Simulation summary

## M-type hexaferrite PbFe<sub>12</sub>O<sub>19</sub>
DFT (r2SCAN) results
calculated electronic band gap: 0.92 eV
lab value: band gap = 2.3 eV

## BaCoF<sub>4</sub> [Cmc2<sub>1</sub>]
HSEsol results
calculated electronic band gap: 4.88 eV